Simulation summary

GLLB-SC gives monoclinic K$_{4}$InBrCl$_{4}$ (#8) ((001) biaxial strain, ε = +2.4%) a calculated minimum direct band gap of 5.337 eV.

HSE gives KLiMoO4 (I-4) a calculated minimum direct band gap of 6.322 eV.